Crystal & Space group & Method & Energy relative to the composition-weighted average of SnSiO4 and GeSiO4 in their C2 forms [meV/atom] \\
\hline
ordered Sn0.25Ge0.25Si0.5O2 & P1, #1 & DFT (PBE) & -2.732 \\